orthorhombic CdSb2 (Pna21) by DFT-r2SCAN => bulk elastic modulus 37 GPa
orthorhombic Ra4Ba2Hf5TiO18 (Amm2) by DFT-r2SCAN => ε∞ (r2SCAN) 4.46
tetragonal Na3PSe4 (P-421c) by Meep, on r²SCAN+rVV10 with the gap of HSE06 => ER of the wire-grid polarizer (WGP) at 193 nm 28.8 dB, optical transmission through the wire-grid polarizer (WGP) at 193 nm 30 %
orthorhombic SnMoO4 (Cmmm) by DFT-r2SCAN => atomic volume 11.8 Å3/atom